compound; space group; system; method; remark; formation energy [eV]
RbVP2S7; C2; P_i (q = 0), 33-atom supercell, elemental reference states; r²SCAN; -; 1.2
Rh3Sn7; Im-3m; V_Sn (q = 0) (4-fold site), supercell size: 40 atoms, chemical potential limit: Rh-rich; HSE06; doubtful: it includes the strain energy of another functional's geometry; 0.1
Cu5Sn; F-43m; V_Cu (q = 0) (16-fold site), supercell size: 24 atoms, chemical potential limit: Cu-rich; r2SCAN+D3(BJ)-ATM; -; 0.5
Cu2Bi5O12; C2/m; neutral O vacancy (next to 2 Bi and 2 Cu), 38-atom cell, from the pure elements; LDA; doubtful: it includes the strain energy of another functional's geometry; 0.4